DFT results

Q: What does r2SCAN give for the (111) surface of epsilon-VO(PO4) (space group Cc) (remark: may be polar)?
A: The surface energy γ is 0.73 J m-2.

Task: estimate the r2SCAN result for the (11-20) surface of Y9Ga5S21 (space group R3).
Answer: surface energy γ 0.61 J m-2

Q: What does r2SCAN give for the (0001) surface of Nb5W3 (space group R-3m)?
A: The surface energy γ is 2.71 J m-2.

Q: What does r²SCAN+rVV10 give for tetragonal Zr₅TaSi₄(110) surface (space group P4/m)?
A: The surface energy γ is 2.54 J m-2.